Al(111) substrate with a pseudomorphic Co coating, 2 atomic layers thick by r²SCAN+rVV10 => work function (WF) 4.25 eV, d$_{min}$ between first-ML atoms and substrate Al 2.49 Å, absolute Hirshfeld spin moment per atom of the top layer 2.09 μB, ε$_d$ − E$_F$ (top layer) -1.92 eV
clean Cu(111) surface, O atom (bonded to H and O, and to Cu of the surface) of intact adsorbed H2O2, surface coverage 1.14 nm⁻² by r²SCAN ΔSCF on r²SCAN+rVV10 geometries (remark: not checked against measurements; at best metastable, as a reacted form is lower) => vacuum-referenced O 1s binding-energy shift ΔE$_b$ (adsorbate-free work function φ added) from O attached to H and O in gaseous H$_2$O$_2$ -2.95 eV, initial-state part of the O 1s shift (relative to O bonded to H and O in gaseous H2O2, after adding the adsorbate-free surface's work function) 1.38 eV, final-state (screening) part of the O 1s shift (relative to O bonded to H and O in gaseous H2O2, after adding the adsorbate-free surface's work function) -4.33 eV